With r2SCAN meta-GGA, we obtain for ClGdO₃Se (space group Pnma, orthorhombic) (remark: the magnetic order is undecided) a maximum magnetic moment on an individual atom of 6.85 Bohr magnetons, a magnetization of 0.00 T and an energy advantage of parallel spin alignment over the best alternative arrangement of 0.0 meV per magnetic atom.
Calculations on Ba₂MnO₆Ru (space group R-3m, rhombohedral) with HSE06 hybrid DFT (remark: the magnetic order is undecided) yield a maximum magnetic moment on an individual atom of 2.58 Bohr magnetons, a magnetization of 0.09 T and an energy advantage of parallel spin alignment over the best alternative arrangement of -70 meV per magnetic atom.
Calculations on Ga₅HfMn₂ (space group I4/mmm, tetragonal) with r2SCAN meta-GGA (remark: the magnetic order is undecided) yield a maximum magnetic moment on an individual atom of 3.24 Bohr magnetons, a magnetization of 0.58 T, an absolute value of the spin polarization at E_F of 23 % and an energy advantage of parallel spin alignment over the best alternative arrangement of 2 meV per magnetic atom.
With r2SCAN meta-GGA, we obtain for TlMn4S8 (space group R-3m) (remark: the magnetic order is undecided) a maximum magnetic moment on an individual atom of 3.35 Bohr magnetons, a magnetization of 0.49 T, an absolute value of the spin polarization at E_F of 100 % and an energy advantage of parallel spin alignment over the best alternative arrangement of 1 meV per magnetic atom.
With HSE06 hybrid DFT, we obtain for InMg₇O₁₆V₈ (space group P-1, triclinic) a maximum magnetic moment on an individual atom of 2.20 Bohr magnetons, a magnetization of 0.00 T and an energy advantage of parallel spin alignment over the best alternative arrangement of -249 meV per magnetic atom.
With r2SCAN+rVV10, we obtain for GeScV (space group I4/mmm, tetragonal) a maximum magnetic moment on an individual atom of 1.76 Bohr magnetons, a magnetization of 0.00 T, an absolute value of the spin polarization at E_F of 0.00 % and an energy advantage of parallel spin alignment over the best alternative arrangement of -142 meV per magnetic atom.
With r2SCAN+U, we obtain for As₂Co₇O₁₂ (space group Imma, orthorhombic) a maximum magnetic moment on an individual atom of 2.59 Bohr magnetons, a magnetization of 0.00 T and an energy advantage of parallel spin alignment over the best alternative arrangement of -26 meV per magnetic atom.
Calculations on Na32Mn7TaO32 (space group P1) with r2SCAN+U (remark: the magnetic order is undecided) yield a maximum magnetic moment on an individual atom of 3.12 Bohr magnetons, a magnetization of 0.26 T and an energy advantage of parallel spin alignment over the best alternative arrangement of 1 meV per magnetic atom.
Calculations on B₇Fe₈Li₁₆NiO₃₂ (space group C2, monoclinic) with HSE06 hybrid DFT (remark: the magnetic order is undecided) yield a maximum magnetic moment on an individual atom of 3.80 Bohr magnetons, a magnetization of 0.06 T and an energy advantage of parallel spin alignment over the best alternative arrangement of -60 meV per magnetic atom.
With r2SCAN0, we obtain for Sr16WSi7O32 (space group P1) a maximum magnetic moment on an individual atom of 0.47 Bohr magnetons and a magnetization of 0.03 T.
Calculations on CuSeTh (space group P4/nmm, tetragonal) with r2SCAN meta-GGA (remark: the magnetic order is undecided) yield a maximum magnetic moment on an individual atom of 0.16 Bohr magnetons, a magnetization of 0.08 T and an absolute value of the spin polarization at E_F of 32 %.
Calculations on IrBe15Sn16As32 (space group P1) with r2SCAN meta-GGA yield a maximum magnetic moment on an individual atom of 0.26 Bohr magnetons, a magnetization of 0.00 T and an absolute value of the spin polarization at E_F of 0.00 %.
Calculations on Mn₃Si₂V₃ (space group R3m, rhombohedral) with r2SCAN meta-GGA yield a maximum magnetic moment on an individual atom of 1.57 Bohr magnetons, a magnetization of 0.49 T and an absolute value of the spin polarization at E_F of 100 %.
With r2SCAN+rVV10, we obtain for Ca₂LaZn (space group C2/m, monoclinic) (remark: the magnetic order is undecided) a maximum magnetic moment on an individual atom of 0.14 Bohr magnetons, a magnetization of 0.04 T and an absolute value of the spin polarization at E_F of 50 %.
Calculations on CuMn₃₁N₃₂ (space group I4/mmm, tetragonal) with r2SCAN meta-GGA yield a maximum magnetic moment on an individual atom of 3.42 Bohr magnetons, a magnetization of 0.09 T, an absolute value of the spin polarization at E_F of 2 % and an energy advantage of parallel spin alignment over the best alternative arrangement of -118 meV per magnetic atom.
With r2SCAN meta-GGA, we obtain for Fe₇Os (space group Im-3m, cubic) a maximum magnetic moment on an individual atom of 2.87 Bohr magnetons, a magnetization of 2.33 T, an absolute value of the spin polarization at E_F of 35 % and an energy advantage of parallel spin alignment over the best alternative arrangement of 97 meV per magnetic atom.